Calculated properties

SCAN+rVV10 gives intermetallic Sc2IrCoGa4 [Amm2, #38] (biaxially strained by -1% in the (001) plane) a DOS near EF (about ±0.2 eV) of 0.643 states/eV per atom. HSE06 gives GeSi8C [R3m, #160] a DOS near EF (about ±0.2 eV) of 0.021 states/eV per atom. HSE06@PBE predicts that ordered Sn0.5Ge0.5O2 [Cmmm, #65] has a computed direct band gap of 2.856 eV. r2SCAN gives Co3Ni2Si5 [C2/m] a computed band gap of 0.00 eV. r2SCAN predicts that palladium silicide (Pd2Si3) [P-4c2, #116] has an enthalpy of formation of -0.09 eV/atom. AK13 predicts that B7NAs6 [I-4m2, #119] has an orientationally averaged effective hole mass (harmonic average) of 0.272 m_e. PBEsol gives intermetallic ScTi4Mg5 [P4/mmm, #123] a volume per atom of 19.5 A^3/atom. r2SCAN predicts that TiAg5 [Cmmm] (on the lattice of MnAg5) has a largest local spin magnetic moment μ_spin of 1.277 Bohr magnetons.